Simulation summary

When a substitutional zinc dopant complexed with a substitutional tin dopant ($\mathrm{Zn_{Si}}$–$\mathrm{Sn_{Si}}$) in Si (charge -1, spin 1/2, about C3v symmetry, nucleus: Si with 3 Si at 2.34 to 2.35 Å and 1 Sn at 2.53 Å, 2.53 Å from the atom with the most spin, mean of 3 alike) is calculated with DD-PBE0 on HSE06 geometries (remark: the isotropic part lacks core polarization), the isotropic HFCC of ²⁹Si is -3.91 MHz and the ²⁹Si anisotropic hyperfine parameter b (with A∥ = a + 2b) is -3.71 MHz.

When aluminum substituting for silicon ($\mathrm{Al_{Si}}$) in β-Si$_{3}$N$_{4}$ (charge 0, spin 1/2, about Cs symmetry, nucleus: Si with 4 N at 1.72 to 1.74 Å, 4.31 Å from the atom with the most spin, mean of 2 alike) is calculated with DFT-HSE06 (remark: the isotropic part lacks core polarization), the isotropic HFCC of ²⁹Si is 1.27 MHz and the ²⁹Si anisotropic hyperfine parameter b (with A∥ = a + 2b) is -0.15 MHz.